Q: What does r2SCAN with HSE06 band edges give for Ga on Zn's site in Zn2GaPN4 (space group I-4) (site 2a at 0 0 0, in equilibrium with the phases into which the crystal would decompose)?
A: The defect formation energy at the valence band maximum (q = +1) is -1.94 eV and the defect formation energy at the valence band maximum (q = 0) is 1.90 eV.

Task: estimate the r2SCAN with HSE06 band edges result for aluminum incorporated on the zinc sublattice (Al_Zn) in F₆SnZn (space group R3̄, rhombohedral) (in the growth limit that most favours this defect) (remark: further charges may be stable).
Answer: midgap formation energy -1.11 eV

Q: What does r²SCAN give for the (112̄1) facet of ErTlZn (space group P6₃/mmc, hexagonal) (half a plane of Er termination above ZnTl)?
A: The perpendicular relaxation of the outermost erbium atoms away from the slab's central plane is -0.26 Å.

Task: estimate the r2SCAN with HSE06 band edges result for nitrogen incorporated on the selenium sublattice (N_Se) in β-AgBiSe₂.
Answer: (0/-1) acceptor level above the valence band 0.00 eV and (0/-1) acceptor level below the conduction band 0.72 eV